Simulation summary

HSE06 hybrid DFT gives SnSi₄Ge₂C [Cm] (-4.5% biaxial strain in the (001) plane) a calculated band gap Eg of 0.0 eV. GW (G0W0 from r2SCAN) gives ZnAg₂O₄ [I4₁/a] (on the lattice of Ag2CdO4) a calculated band gap Eg of 1.8 eV. PBEsol0 gives BaLiAs [P6̄m2] a calculated band gap Eg of 1.9 eV. M06-SX predicts that BeSnSeTe [P6₃mc] has a calculated band gap Eg of 0.8 eV.